Simulation summary

cubic GaP, H interstitial adjacent to the H interstitial, in its lowest form at each charge
functional: HSE06
remark: not checked against measurements
lowest principal elastic dipole moment at charge 0 (positive sign: defect expands the lattice): 2.6 eV
second-largest principal component of the elastic dipole tensor for charge state 0 (positive if the defect expands the lattice): 3.4 eV
largest principal value of the elastic dipole tensor in charge state 0 (positive for lattice expansion): 3.4 eV

reaction Ir(Me-amd)(CO)2* + H* → Ir(CO)2* + HMe-amd* on Ir(111), HMe-amd: N,N'-dimethylacetamidine, Me-amd: N,N'-dimethylacetamidinate
functional: harmonic transition-state theory on rev-vdW-DF2
remark: this method missed its lab check on barriers; DFT didn't follow the whole path
log10 of the site-normalized forward rate constant in s⁻¹ at unit coverages, 200 °C: -1.6
log10 of the site-normalized forward rate constant in s⁻¹ at unit coverages, 300 °C: 0.3
log10 of the site-normalized forward rate constant in s⁻¹ at unit coverages, 400 °C: 1.7
log10 k$_{b}$ (s⁻¹ per site, unit coverages) at 300 °C: 4.1

transformation of HF plus SiH(SiH$_{3}$)(OSiH$_{3}$)$_{2}$ into SiHF(OSiH$_{3}$)$_{2}$ plus SiH$_{4}$ under aqueous conditions, undissociated molecules at 1 mol/L in pure water, no explicit solvent
functional: ωB97M-V/SMD//B3LYP-D4
remark: checked against only a few measurements; the continuum hydrates HF too weakly
Gibbs free energy of reaction at 25 °C: -167.2 kJ/mol
electronic reaction energy ΔE: -161.9 kJ/mol

bare Ru(0001), reaction C2H3O2* → CH3* + CO2 at a full inhibitor layer of acetic acid (bound by AcOH → C2H3O2* + ½ H2; 7.6 per nm²), 1.57 nm² cell
functional: r²SCAN+rVV10
remark: this method missed its lab check on layers' densities and losses; other bonds change too; the gaseous product is hardly bound there
reaction energy ΔE, products in the adsorbed state: 2.89 eV

Sr-doped polar orthorhombic ZrO$_{2}$ (Pca2₁) with Sr on 6.25% of cation sites and charge-compensating vacancies on 3.12% of O sites, (001) film at -2% biaxial strain, one quasi-random Zr30Sr2O62 cell
functional: LDA
remark: not checked against measurements
ε$_{r}$^S (static, mean): 24.4
through-thickness static dielectric constant at fixed strain: 29.2
ε$_{∞}$ (mean): 5.37
static k value along the long a-axis at fixed strain: 20.4
clamped static relative permittivity along b: 23.7
low-frequency dielectric constant along [001], the polar axis, at constant strain: 29.2

surface dissociation step AlClI* + * → AlI* + Cl* on Al/Sc-terminated Al$_{3}$Sc(111)
functional: r²SCAN+rVV10//rev-vdW-DF2
remark: this method puts whole depositions too far uphill
energy change of the surface reaction, each species adsorbed on its own: -0.14 eV

nitrogen interstitial solute in the (101)[010] symmetric tilt grain boundary of the θ-CuAl$_{2}$ phase, one solute atom per 0.92 nm²
functional: PBEsol
remark: not checked against measurements; a lower structure of the clean boundary exists
change in Griffith work of interfacial separation per solute atom (Rice-Wang, negative if embrittling), solute at the energetically preferred site on either fracture surface: 0.51 eV

oxygen vacancy in amorphous indium–gallium oxide (In:Ga atomic ratio 1:1), 180-atom sample no. 7
functional: HISS
remark: a learned potential made the glass; not checked against measurements; corrected for the glass's own relaxation
E$_{C}$ − ε(+2/0) with each charge state at its lowest-energy site: 0.07 eV

monoclinic (P21/c) ZrO2 with Sc on 3.12% of the cation sites and V on 3.12% of the cation sites, stress-free, one quasi-random Zr30ScVO64 cell
functional: LDA
remark: not checked against measurements
ε$_{∞}$ (mean): 5.46

gas-phase dissociation TaCl4(OSiMe3)⁺ (in loosely held pieces) → TaCl4⁺ + OSiMe3
functional: ωB97M-V//ωB97X-D3(BJ)
remark: not checked against measurements
ΔE$_{diss}$(0 K): 2.80 eV

amorphous Ga-Zn oxide (Ga:Zn = 5:1), Ga atom (with a share of the trapped electrons; neighbours O at 1.95, 1.97, 1.99 and 2.17 Å; nearest metal Ga at 2.48 Å; 2.61 Å from the defect) at interstitial H (charge -1; as a hydroxyl; nearest metals Ga at 2.3 Å, Zn at 2.4 Å, Ga at 2.5 Å, Ga at 2.6 Å and Ga at 2.7 Å)
functional: r²SCAN ΔSCF
remark: not checked against measurements; a learned potential made the glass; metals trap two of the electrons, and in HSE06 such forms are almost never as stable as charge +1; includes a lasting rearrangement of the glass; without the cell's charged background, about 0.2 eV higher per unit of positive charge
E$_{B}$(Ga 2p) − ⟨E$_{B}$(Ga 2p, defect-free film)⟩: 0.06 eV

SiCl* + H* → HCl* + Si* step on the Ni/Si-terminated (111) facet of NiSi
functional: r²SCAN+rVV10//rev-vdW-DF2
remark: the same calculation in rev-vdW-DF2 missed its lab check
activation energy relative to the separately adsorbed reactants: 1.91 eV

reaction Al(CH$_{3}$)$_{3}$* + RhF$_{6}$* → Al(CH$_{3}$)$_{3}$F* + RhF$_{5}$* on the Al/Rh-terminated RhAl(110) surface
functional: optB88-vdW//rev-vdW-DF2
remark: this method puts whole depositions too far uphill
energy change of the surface reaction, each species adsorbed on its own: -3.64 eV

amorphous Ga-Zn oxide (Ga:Zn = 2:1), Ga atom (bonded to 4 O; 3.31 Å from the defect) at an O vacancy holding one H (charge +1; as H on metal; the missing O was bonded to 2 Ga and 1 Zn; nearest metals Ga at 1.8 Å, Zn at 2.2 Å, Ga at 2.8 Å, Ga at 3.1 Å and Ga at 3.3 Å)
functional: LAK on r²SCAN geometries
remark: such values missed their lab check; a learned potential made the glass
⁷¹Ga quadrupolar coupling constant C_Q: -15.8 MHz

a-Al$_{2}$O$_{3}$ (7.2 OH/nm²), reaction [C5H7O2]* + Mo(NtBu)2(NMe2)2 → NMe2* + [C5H7O2]Mo(NtBu)2(NMe2) (Mo(NtBu)2(NMe2)2 = bis(tert-butylimido)bis(dimethylamido)molybdenum) at a full inhibitor layer of acetylacetone (enol) (bound by Hacac + OH* → C5H7O2* + H2O; 3.6 per nm²), 1.11 nm² cell, gas at 10 Pa
functional: transition-state theory on rev-vdW-DF2//r²SCAN+rVV10
remark: not checked against measurements; a lower path may exist; crowded by its periodic images; from a constrained structure, not a true saddle; one patch of a glass that a learned potential made; the slab has a lower form; with estimated vibrations
decadic logarithm of the rate coefficient in s⁻¹ for reaction out of the adsorbed state at 250 °C: -51.3

shorted capacitor of (0001)-oriented wurtzite-type AlN with (001)-oriented, SrO-terminated SrVO$_{3}$ electrodes, 8 cation planes thick, cubic perovskite SrVO3 strained to fit the film, single domain
functional: spin-polarized r²SCAN+rVV10 on geometries relaxed without spin
remark: the same calculation in r2SCAN+rVV10 missed its lab check; an electrode reconstructed; an interface reacted; sensitive to spin; a band edge is near the Fermi level in r2SCAN+rVV10, so carriers may spill into the film; includes any change in the interface's bonding
ferroelectric modulation of the electron barrier height (polarisation away from minus towards the electrode): 4.62 eV

bare Si(100) in the p(2×2) buckled-dimer reconstruction, C atom (in C2H6Al; bonded to 3 H and Al; one of 2 alike) of reacted AlMe3 (split into C2H6Al (on Si) and CH3 (on Si)), coverage 0.85 per nm²
functional: r²SCAN+rVV10
remark: other products may be lower
bond distance R(C–H): 1.09 Å
bond distance R(C–Al): 1.96 Å
z coordinate relative to the highest non-hydrogen atom of the slab without adsorbate: 3.2 Å

gaseous diethoxy(methyl)silane (SiHMe(OEt)2), C atom (bonded to 3 H and Si), isolated molecule
functional: HSE06 ΔSCF on r²SCAN+rVV10 geometries
vacuum-referenced C 1s core-level binding energy calibrated against one experimental peak: 290.04 eV
XPS chemical shift of C 1s vs. C bonded to 4 H in CH$_{4}$(g): -0.80 eV

Cl-atom loss on electron ionization of gaseous TaCl$_{5}$(CO) (products: TaCl$_{4}$(CO)⁺ + Cl + 2 e⁻)
functional: PBE0-D3(BJ)//ωB97X-D3(BJ)
remark: not checked against measurements
0 K thermochemical limit for the reaction: 10.75 eV

reaction Ni(acac)2* → Ni(CH3C(O)CC(CH3)O)(acac)* + H* on Al/Ni-terminated NiAl(110) precovered with 2.4 CH3 per nm², 1.64 nm² cell, acac: acetylacetonate
functional: harmonic transition-state theory on optB88-vdW//rev-vdW-DF2
remark: the same calculation in rev-vdW-DF2 missed its lab check on clean surfaces' barriers; may be too fast, as any rise to the separated fragments isn't counted
log10(k$_{f}$/s⁻¹) at 200 °C: -9.4
log10(k$_{f}$/s⁻¹) at 300 °C: -5.8
log10(k$_{f}$/s⁻¹) at 400 °C: -3.2

a 4-atom Rh cluster on α-cristobalite SiO2(101) with 4.9 Cl per nm², lowest form found, unreacted with the surface
functional: r²SCAN+rVV10
remark: this method missed its lab check; rests on an intact structure that is metastable against reacting with the surface
cluster binding energy per atom vs. separated adatoms on the surface (positive = bound): 1.38 eV
single-atom removal energy, referenced to an isolated adatom on the surface: 2.95 eV
energy per atom relative to the bulk metal: 2.96 eV
average binding energy per atom of the supported cluster, free-atom reference (positive = bound): 2.82 eV
splitting energy into 2-atom + 2-atom adsorbed clusters: 3.61 eV

InGaZnO4 in P2/m, Hf on In's site next to interstitial O, with its cations ordered, in its lowest form at each charge
functional: HSE06
remark: not checked against measurements
(+2/+1) level relative to the valence band maximum: 0.57 eV
pressure coefficient of ε(+2/+1) − E$_{V}$: -34 meV/GPa
pressure coefficient of the depth of the (+2/+1) charge transition level below the conduction band edge: 57 meV/GPa

gaseous SnI3, name: tin triiodide
functional: binary-encounter-Bethe (BEB) theory on Hartree-Fock orbitals with an ωB97M-V threshold
remark: not checked against measurements
total electron-impact ionization cross section at 10 eV: 0.279 Å²
total electron-impact ionization cross section at 12 eV: 2.05 Å²
total electron-impact ionization cross section at 15 eV: 6.05 Å²
total electron-impact ionization cross section at 20 eV: 11.2 Å²
total electron-impact ionization cross section at 30 eV: 16.5 Å²
total electron-impact ionization cross section at 50 eV: 19.3 Å²

germanium-doped ZrO$_{2}$ in the polar Pca2_1 phase, Ge on 6.25% of cation sites, clamped to the polar phase's (111) plane at -1% biaxial strain, in its own lowest orientation, one quasi-random Zr30Ge2O64 cell
functional: r²SCAN+rVV10
remark: not checked against measurements
ΔE relative to the polar Pca2_1 film: -0.1 meV per formula unit

gas-phase dissociation Nb(O)Me2⁺ → Nb(O)Me + CH3⁺
functional: ωB97M-V//ωB97X-D3(BJ)
remark: not checked against measurements
ΔE$_{diss}$(0 K): 5.37 eV

rock-salt MgO, P dopant on an O site, net spin 2 μB at charge +1 and 1 μB at charge 0
functional: r²SCAN
remark: such energies were too low in their lab check
E$_{em}$ for electron capture at q = +1 (vertical, if radiative): 3.18 eV
vertical photoionisation energy for electron release from charge state 0: 5.15 eV
classical (Franck-Condon) emission energy for radiative hole capture at charge 0: 0.54 eV
vertical photoionization energy for hole emission from charge state +1: 2.51 eV

gaseous SiHFBrI, name: bromofluoroiodosilane
functional: ωB97M-V without VV10//ωB97X-D3(BJ)
remark: not checked against measurements
average static electronic dipole polarizability: 11.9 Å^3

amorphous In-Zn-O with In:Zn = 1:3, O atom (bonded to 2 In and 2 Zn; 3.91 Å from the defect) at interstitial H (charge +1; as a hydroxyl; nearest metals Zn at 2.4 Å, Zn at 2.5 Å, Zn at 2.6 Å, In at 2.7 Å and Zn at 2.8 Å)
functional: LAK on r²SCAN geometries
remark: such values missed their lab check; a learned potential made the glass; includes a lasting rearrangement of the glass
nuclear quadrupole coupling constant C_Q of ¹⁷O: -1.81 MHz

Mg-doped polar orthorhombic ZrO$_{2}$ (Pca2₁) with Mg on 3.12% of cation sites and charge-compensating vacancies on 1.56% of O sites, (001) film at +1% biaxial strain, one quasi-random Zr31MgO63 cell, single domain, axis 1 the long one and 3 along the polarization as counted from fluorite
functional: r²SCAN
remark: not checked against measurements
stiffness coefficient C44: 77 GPa
stiffness coefficient C55: 65 GPa
stiffness coefficient C66: 99 GPa

transition state of the gas-phase oxidative addition Rh(acac)(cod) + NH3 → RhH(acac)(NH2)(cod), singlet path; acac: acetylacetonate, cod: 1,5-cyclooctadiene
functional: ωB97X-D3(BJ)
N···H separation in the bond undergoing cleavage: 1.60 Å
Mayer bond order of the breaking N–H bond: 0.38
length of the forming Rh–N bond: 2.04 Å
Mayer bond order of the forming Rh-N bond: 0.64
length of the forming Rh–H bond: 1.55 Å
Mayer bond order of the forming Rh-H bond: 0.60

5-atom Co cluster on bare W-terminated WC(0001), lowest heaped or upright form
functional: r²SCAN+rVV10
min. d(Co–Co), intracluster: 2.31 Å
shortest bond length to surface W: 2.40 Å
overall charge state of the cluster from Bader charge analysis: -0.75 e
Hirshfeld net spin population N↑ − N↓ of the cluster: 9.7 μ_B
energy to detach the cluster from the support with its shape held frozen (positive if bound): 11.96 eV

monoclinic P21/c HfO$_{2}$ with 6.25% cation-site Al doping and 1.56% of O sites vacant for charge compensation, clamped to the polar phase's (111) plane at 0% biaxial strain, in its own lowest orientation, one quasi-random Hf30Al2O63 cell
functional: LDA
remark: not checked against measurements; the monoclinic phase is strongly distorted
min(a$_{pc}$, b$_{pc}$, c$_{pc}$): 4.994 Å
intermediate edge length of the pseudocubic cell: 5.081 Å
max(a$_{pc}$, b$_{pc}$, c$_{pc}$): 5.283 Å